Relaxed structures from a DFT study of interstitial O at the Ga core of the Lomer edge dislocation in GaAs (F-43m)

They can include metastable forms and reference structures, such as a clean host or a free molecule. Learned potentials proposed many of the starting structures, and made any amorphous part.

The defect in the dipole's cell (As280Ga280O), relaxed in r2SCAN:
561
Lattice="19.9079 -20.1493 -2.0116 19.9108 20.1493 1.9971 0 0 16.0337" pbc="T T T"
Ga 19.927 -17.999 -0.006
As 22.01 -16.553 -0.005
As 18.053 -16.508 -0.009
Ga 24.41 -12.268 -0.002
Ga 20.428 -12.246 -0.009
Ga 16.536 -12.138 -0.01
Ga 12.624 -11.974 -0.009
As 18.523 -10.752 -0.011
As 22.437 -10.804 -0.008
As 26.476 -10.849 0.002
As 10.609 -10.669 -0.008
As 14.631 -10.674 -0.011
Ga 8.63 -6.674 0.001
Ga 12.636 -6.687 -0.012
Ga 16.526 -6.575 -0.015
Ga 20.401 -6.499 -0.013
Ga 24.39 -6.467 -0.009
Ga 28.476 -6.382 -0.007
Ga 32.583 -6.388 -0.008
As 10.637 -5.388 0
As 6.743 -5.199 -0.006
As 14.534 -5.232 -0.017
As 18.402 -5.072 -0.02
As 22.34 -5.034 -0.011
As 26.371 -4.977 -0.009
As 34.694 -4.981 -0.009
As 30.532 -4.858 -0.008
Ga 8.915 -1.266 -0.024
Ga 12.719 -1.137 -0.018
Ga 5.482 -0.778 0.005
Ga 19.78 -0.774 -0.012
Ga 1.51 -0.737 0.003
Ga 23.766 -0.705 -0.012
Ga 37.309 -0.699 -0.012
Ga 27.834 -0.623 -0.011
Ga 33.227 -0.62 -0.011
Ga 10.712 -3.968 1.918
Ga 12.671 1.898 1.918
As 19.544 -19.402 1.999
Ga 18.276 -15.093 1.996
Ga 22.236 -15.132 2.001
As 20.309 -13.667 1.996
As 24.314 -13.717 2.004
As 16.463 -13.515 1.995
Ga 18.535 -9.364 1.994
Ga 22.457 -9.367 1.998
Ga 26.488 -9.374 2.006
Ga 10.616 -9.326 1.994
Ga 14.63 -9.333 1.996
As 8.608 -8.006 2.005
As 12.628 -8.015 1.997
As 16.584 -7.939 1.992
As 20.479 -7.909 1.996
As 24.459 -7.917 2
As 28.513 -7.875 1.999
Ga 14.465 -3.896 2.008
Ga 6.857 -3.828 1.989
Ga 18.225 -3.663 1.99
Ga 22.162 -3.604 1.993
Ga 26.239 -3.522 1.995
Ga 34.83 -3.526 1.995
Ga 30.534 -3.365 1.996
As 8.858 -2.481 2.034
As 12.563 -2.466 2.015
As 16.201 -2.263 1.974
As 5.124 -2.189 2.008
As 20.095 -2.165 1.998
As 24.084 -2.121 1.994
As 36.989 -2.12 1.993
As 28.237 -2.024 1.995
As 32.829 -2.025 1.993
Ga 4.02 2.12 2.016
Ga 17.125 2.055 1.978
Ga 21.177 2.138 1.987
Ga 25.122 2.206 1.993
Ga 35.909 2.207 1.989
Ga 28.782 2.684 1.991
Ga 32.249 2.684 1.991
As 14.845 3.328 1.966
As 6.18 3.507 2.016
As 19.054 3.556 1.987
As 23.054 3.636 1.994
As 26.76 3.937 1.992
As 34.27 3.936 1.989
As 30.515 4.281 1.99
Ga 12.606 7.684 1.989
Ga 8.551 7.765 2.018
Ga 16.687 7.836 2.001
Ga 20.694 7.897 1.997
Ga 24.592 8.015 1.994
Ga 28.504 8.176 1.992
As 10.603 9.239 2.007
As 14.61 9.241 2.002
As 18.67 9.317 2.002
As 22.604 9.399 1.996
As 26.5 9.481 1.994
Ga 24.647 13.603 1.994
Ga 16.762 13.671 2.003
Ga 20.77 13.671 2
As 18.821 15.12 2
As 22.785 15.121 1.998
Ga 8.152 2.007 2.063
As 10.432 3.295 2.098
Ga 15.676 -0.817 3.945
As 13.467 0.582 3.941
Ga 19.941 -18 4.002
As 22.031 -16.561 4.001
As 18.062 -16.51 3.999
Ga 24.419 -12.271 4.009
Ga 20.431 -12.248 4
Ga 16.537 -12.14 3.999
Ga 12.622 -11.975 3.999
As 26.485 -10.851 4.017
As 18.524 -10.755 3.997
As 22.443 -10.809 4.001
As 10.608 -10.666 4
As 14.63 -10.677 3.999
Ga 12.599 -6.657 3.99
Ga 8.665 -6.625 3.982
Ga 16.52 -6.577 3.998
Ga 20.386 -6.485 3.997
Ga 24.378 -6.456 3.999
Ga 28.475 -6.38 4.003
Ga 32.585 -6.388 4.003
As 10.646 -5.289 3.959
As 6.744 -5.191 3.997
As 14.527 -5.24 4.01
As 18.38 -5.056 3.995
As 22.326 -5.025 3.999
As 26.366 -4.975 3.999
As 34.694 -4.982 4
As 30.531 -4.858 4
Ga 9.44 -1.159 4.039
Ga 11.877 -1.208 4.035
Ga 5.551 -0.8 4.021
Ga 1.532 -0.737 4.012
Ga 19.7 -0.75 3.992
Ga 23.733 -0.7 3.995
Ga 37.316 -0.699 3.996
Ga 27.821 -0.622 3.997
Ga 33.228 -0.621 3.997
As 7.74 0.558 4.021
As 3.665 0.705 4.013
As 17.556 0.688 3.994
As 21.588 0.745 3.995
As 25.623 0.82 3.998
As 35.422 0.818 3.994
As 29.275 1.348 3.996
As 31.762 1.345 3.994
Ga 14.765 4.829 3.972
Ga 6.364 4.941 4.027
Ga 18.859 4.991 3.988
Ga 22.839 5.054 3.997
Ga 26.669 5.31 3.996
Ga 34.361 5.308 3.993
Ga 30.516 5.58 3.994
As 12.619 6.21 4.02
As 8.507 6.294 4.047
As 16.744 6.357 3.989
As 20.793 6.466 3.997
As 24.654 6.635 3.997
As 28.507 6.842 3.995
As 32.525 6.841 3.992
Ga 10.614 10.74 4.012
Ga 14.633 10.735 4.006
Ga 18.677 10.766 4.005
Ga 22.61 10.796 3.999
Ga 26.514 10.826 4
As 16.67 12.208 4.006
As 20.662 12.244 4.003
As 24.566 12.23 3.997
As 12.629 12.265 4.01
Ga 19.01 16.55 4.006
Ga 22.984 16.53 4.006
As 21.091 18.004 4.005
Ga 10.511 4.745 4.081
As 19.546 -19.402 6.006
Ga 18.281 -15.095 6.003
Ga 22.249 -15.137 6.005
As 20.318 -13.673 6.001
As 24.335 -13.732 6.005
As 16.466 -13.518 6.002
Ga 18.529 -9.364 6
Ga 22.451 -9.363 5.999
Ga 26.476 -9.356 6.005
Ga 10.607 -9.318 6
Ga 14.616 -9.323 5.996
As 8.615 -7.978 5.989
As 12.613 -8.001 5.994
As 16.578 -7.941 6
As 20.471 -7.907 5.995
As 24.448 -7.907 6.001
As 28.513 -7.873 6.007
Ga 10.619 -4.008 6.005
Ga 14.399 -3.862 6.002
Ga 6.849 -3.834 6.01
Ga 18.163 -3.623 5.98
Ga 22.134 -3.593 5.999
Ga 26.225 -3.52 6.001
Ga 34.828 -3.525 6.004
Ga 30.529 -3.365 6.004
As 8.799 -2.484 6.005
As 12.452 -2.509 6.021
As 5.114 -2.199 6.018
As 16.109 -2.206 5.962
As 20.052 -2.148 5.999
As 24.063 -2.116 6.001
As 36.987 -2.119 6.001
As 28.227 -2.023 6.002
As 32.827 -2.025 6.002
Ga 8.183 1.94 6.031
Ga 13.034 1.908 6.008
Ga 4.046 2.11 6.019
Ga 17.171 2.09 6.004
Ga 21.188 2.145 6.001
Ga 25.125 2.208 6.002
Ga 35.915 2.207 5.998
Ga 28.785 2.685 6
Ga 32.252 2.682 5.998
As 10.586 3.139 6.03
As 6.226 3.481 6.02
As 14.98 3.453 6.022
As 19.09 3.577 6.001
As 23.064 3.64 6.003
As 26.763 3.937 6
As 34.273 3.934 5.997
As 30.519 4.281 5.999
Ga 12.624 7.708 6.024
Ga 8.563 7.76 6.047
Ga 16.684 7.824 6.002
Ga 20.693 7.893 6.002
Ga 24.59 8.014 6.002
Ga 28.504 8.177 5.998
As 10.609 9.243 6.023
As 14.622 9.251 6.017
As 18.666 9.309 6.005
As 22.602 9.399 6.002
As 26.498 9.48 6.002
Ga 24.654 13.608 5.996
Ga 16.761 13.667 6.012
Ga 20.767 13.666 6.01
As 18.819 15.117 6.01
As 22.783 15.116 6.008
Ga 19.94 -18.001 8.01
As 22.03 -16.561 8.009
As 18.062 -16.511 8.007
Ga 24.414 -12.269 7.998
Ga 20.428 -12.25 8.002
Ga 16.53 -12.137 8.002
Ga 12.618 -11.971 8.005
As 18.522 -10.759 7.999
As 22.44 -10.811 7.995
As 26.476 -10.843 7.994
As 10.604 -10.662 8.004
As 14.624 -10.671 8
Ga 8.632 -6.657 8.01
Ga 12.592 -6.665 8.002
Ga 16.503 -6.568 7.999
Ga 20.377 -6.482 7.99
Ga 24.375 -6.457 8.005
Ga 28.471 -6.379 8.009
Ga 32.583 -6.387 8.012
As 10.612 -5.343 8.01
As 6.735 -5.195 8.018
As 14.507 -5.231 7.998
As 18.366 -5.05 7.975
As 22.32 -5.024 8.002
As 26.361 -4.974 8.006
As 34.692 -4.981 8.008
As 30.528 -4.858 8.008
Ga 9.405 -1.212 8.018
Ga 11.84 -1.229 8.023
Ga 5.555 -0.802 8.022
Ga 15.681 -0.827 7.981
Ga 1.535 -0.737 8.018
Ga 19.698 -0.747 8.005
Ga 23.732 -0.699 8.005
Ga 37.318 -0.699 8.004
Ga 27.821 -0.621 8.006
Ga 33.228 -0.621 8.005
As 7.748 0.55 8.029
As 13.481 0.535 8.043
As 3.669 0.704 8.02
As 17.56 0.686 8.006
As 21.59 0.744 8.004
As 25.625 0.819 8.006
As 35.423 0.818 8.002
As 29.277 1.347 8.004
As 31.764 1.345 8.003
Ga 6.395 4.924 8.025
Ga 14.813 4.894 8.034
Ga 18.88 4.996 8.012
Ga 22.848 5.057 8.008
Ga 26.673 5.311 8.004
Ga 34.362 5.307 8.001
Ga 30.518 5.581 8.003
As 8.566 6.232 8.032
As 12.638 6.201 8.034
As 16.783 6.389 8.025
As 20.807 6.474 8.011
As 24.661 6.639 8.007
As 28.509 6.843 8.003
As 32.526 6.841 8
Ga 10.618 10.742 8.027
Ga 14.638 10.735 8.026
Ga 18.669 10.751 8.019
Ga 22.613 10.799 8.005
Ga 26.524 10.843 7.996
As 16.672 12.207 8.019
As 20.656 12.236 8.014
As 24.568 12.238 8.004
As 12.632 12.266 8.021
Ga 22.977 16.531 8.013
Ga 19.007 16.551 8.013
As 21.087 18.005 8.012
Ga 10.598 4.625 8.057
As 19.542 -19.404 10.013
Ga 18.271 -15.092 10.01
Ga 22.227 -15.131 10.009
As 20.302 -13.666 10.007
As 24.3 -13.711 10.003
As 16.459 -13.513 10.007
Ga 18.533 -9.369 10.001
Ga 22.46 -9.374 9.997
Ga 26.487 -9.375 10.008
Ga 10.607 -9.324 10.01
Ga 14.619 -9.33 10.005
As 8.61 -7.991 10.023
As 12.615 -8.011 10.004
As 16.581 -7.947 9.995
As 20.482 -7.92 9.983
As 24.457 -7.919 10.005
As 28.511 -7.875 10.012
Ga 10.618 -4.009 10.019
Ga 14.406 -3.872 10
Ga 6.858 -3.824 10.023
Ga 18.199 -3.653 9.977
Ga 22.147 -3.6 10.007
Ga 26.231 -3.521 10.009
Ga 34.829 -3.525 10.012
Ga 30.53 -3.365 10.012
As 8.81 -2.47 10.039
As 12.458 -2.52 10.014
As 16.155 -2.255 9.951
As 5.118 -2.195 10.027
As 20.071 -2.158 10.003
As 24.073 -2.12 10.007
As 36.988 -2.119 10.008
As 28.232 -2.024 10.009
As 32.828 -2.025 10.01
Ga 8.191 1.936 10.036
Ga 4.047 2.111 10.023
Ga 17.2 2.07 10.027
Ga 21.2 2.141 10.013
Ga 25.132 2.207 10.011
Ga 35.915 2.207 10.006
Ga 28.788 2.685 10.008
Ga 32.254 2.683 10.007
As 15.005 3.437 10.042
As 6.228 3.479 10.027
As 19.103 3.574 10.017
As 23.071 3.639 10.011
As 26.768 3.939 10.008
As 34.274 3.935 10.005
As 30.521 4.281 10.007
Ga 8.55 7.772 10.008
Ga 20.699 7.9 10.016
Ga 24.599 8.026 10.008
Ga 28.503 8.18 10.005
As 10.61 9.235 10.028
As 14.618 9.242 10.034
As 18.664 9.304 10.032
As 22.607 9.406 10.012
As 26.506 9.497 10.005
Ga 24.65 13.607 10.013
Ga 16.761 13.67 10.022
Ga 20.767 13.667 10.016
As 18.818 15.118 10.018
As 22.78 15.116 10.016
Ga 13.076 1.887 10.107
As 10.593 3.127 10.077
Ga 12.624 7.683 10.055
Ga 16.68 7.814 10.053
Ga 19.914 -17.999 12.017
As 21.983 -16.55 12.015
As 18.044 -16.507 12.015
Ga 24.409 -12.27 12.014
Ga 20.427 -12.247 12.012
Ga 16.535 -12.139 12.012
Ga 12.621 -11.973 12.015
As 26.477 -10.852 12.015
As 18.522 -10.753 12.01
As 22.437 -10.806 12.009
As 10.607 -10.665 12.016
As 14.629 -10.675 12.01
Ga 12.601 -6.674 12.008
Ga 8.651 -6.646 12.031
Ga 16.526 -6.587 11.998
Ga 20.414 -6.517 11.985
Ga 24.389 -6.467 12.011
Ga 28.475 -6.382 12.016
Ga 32.583 -6.388 12.019
As 10.636 -5.325 12.039
As 14.527 -5.258 11.986
As 6.744 -5.194 12.027
As 18.416 -5.104 11.954
As 22.339 -5.035 12.007
As 26.37 -4.977 12.013
As 34.693 -4.981 12.016
As 30.531 -4.858 12.016
Ga 11.916 -1.234 12.025
Ga 9.47 -1.122 11.997
Ga 15.771 -0.901 11.959
Ga 5.564 -0.786 12.021
Ga 19.735 -0.764 12.013
Ga 1.534 -0.736 12.024
Ga 23.752 -0.704 12.013
Ga 37.316 -0.699 12.012
Ga 27.829 -0.623 12.014
Ga 33.229 -0.621 12.013
As 3.663 0.704 12.026
As 17.611 0.658 12.02
As 21.617 0.736 12.012
As 25.638 0.819 12.014
As 35.422 0.817 12.01
As 29.281 1.347 12.012
As 31.767 1.346 12.011
Ga 6.347 4.949 12.017
Ga 18.877 4.995 12.026
Ga 22.849 5.058 12.014
Ga 26.673 5.313 12.012
Ga 34.358 5.31 12.008
Ga 30.516 5.583 12.01
As 8.486 6.304 11.995
As 20.805 6.474 12.018
As 24.661 6.643 12.01
As 28.508 6.846 12.01
As 32.523 6.845 12.007
Ga 10.611 10.738 12.03
Ga 14.635 10.737 12.034
Ga 18.678 10.766 12.027
Ga 22.613 10.799 12.02
Ga 26.519 10.835 12.018
As 16.671 12.209 12.027
As 20.662 12.244 12.022
As 24.568 12.236 12.019
As 12.628 12.264 12.028
Ga 22.981 16.534 12.019
Ga 19.008 16.552 12.021
As 21.088 18.005 12.019
As 13.639 0.442 12.104
As 7.741 0.575 12.055
Ga 10.449 4.705 12.069
Ga 14.764 4.777 12.104
As 12.604 6.164 12.056
As 16.74 6.333 12.066
As 16.285 -2.379 13.886
As 19.526 -19.4 14.023
Ga 18.27 -15.092 14.02
Ga 22.224 -15.132 14.022
As 20.301 -13.664 14.02
As 24.298 -13.712 14.026
As 16.459 -13.513 14.019
Ga 18.536 -9.364 14.015
Ga 22.457 -9.369 14.017
Ga 26.486 -9.375 14.023
Ga 10.615 -9.327 14.023
Ga 14.63 -9.333 14.014
As 8.609 -8.004 14.024
As 12.627 -8.016 14.013
As 16.585 -7.939 14.013
As 20.481 -7.91 14.01
As 24.459 -7.919 14.019
As 28.511 -7.875 14.022
Ga 14.46 -3.906 13.983
Ga 6.856 -3.828 14.032
Ga 18.292 -3.737 13.958
Ga 22.177 -3.609 14.014
Ga 26.245 -3.525 14.018
Ga 34.831 -3.525 14.02
Ga 30.535 -3.365 14.02
As 8.865 -2.494 13.967
As 12.52 -2.535 14.025
As 5.127 -2.185 14.029
As 20.112 -2.178 14.01
As 24.096 -2.124 14.016
As 36.989 -2.119 14.017
As 28.242 -2.024 14.018
As 32.83 -2.025 14.018
Ga 3.987 2.127 14.021
Ga 8.116 2.102 13.988
Ga 17.269 2.061 14.034
Ga 21.229 2.136 14.017
Ga 25.143 2.206 14.018
Ga 35.904 2.207 14.014
Ga 28.791 2.685 14.015
Ga 32.251 2.684 14.015
As 10.374 3.2 13.992
As 6.111 3.518 14.022
As 19.147 3.575 14.022
As 23.088 3.642 14.018
As 26.773 3.941 14.015
As 34.269 3.938 14.013
As 30.521 4.284 14.015
Ga 12.612 7.684 14.044
Ga 8.55 7.757 14.026
Ga 16.686 7.833 14.038
Ga 20.694 7.896 14.024
Ga 24.592 8.015 14.019
Ga 28.504 8.177 14.016
As 10.603 9.236 14.033
As 14.612 9.243 14.036
As 18.669 9.315 14.03
As 22.604 9.4 14.022
As 26.499 9.482 14.018
Ga 24.653 13.607 14.026
Ga 16.762 13.671 14.029
Ga 20.771 13.672 14.026
As 18.82 15.12 14.026
As 22.785 15.119 14.024
Ga 10.684 -4.026 14.079
As 15.039 3.275 14.143
Ga 13.591 1.231 14.484
O 14.381 -0.207 15.606
Ga 16.018 -1.042 15.878
As 11.589 0.988 15.914
As 3.614 0.728 16.036
As 7.627 0.705 16.024
As 17.684 0.659 16.024
As 21.642 0.738 16.021
As 25.646 0.821 16.024
As 35.416 0.818 16.019
As 29.281 1.348 16.02
As 31.765 1.347 16.02
Ga 10.434 4.669 15.988
Ga 6.343 4.944 16.034
Ga 18.87 4.995 16.027
Ga 22.845 5.054 16.024
Ga 26.672 5.311 16.021
Ga 34.359 5.309 16.018
Ga 30.516 5.582 16.02
As 12.596 6.16 16.028
As 8.489 6.29 16.049
As 16.76 6.371 16.037
As 20.801 6.47 16.028
As 24.658 6.637 16.023
As 28.508 6.843 16.021
As 32.524 6.843 16.017
Ga 10.609 10.739 16.034
Ga 14.633 10.737 16.036
Ga 18.676 10.767 16.032
Ga 22.61 10.796 16.026
Ga 26.515 10.827 16.023
As 16.67 12.209 16.033
As 20.662 12.245 16.029
As 24.566 12.23 16.025
As 12.627 12.264 16.034
Ga 22.987 16.534 16.027
Ga 19.011 16.552 16.029
As 21.092 18.006 16.027
Ga 14.799 4.84 16.058
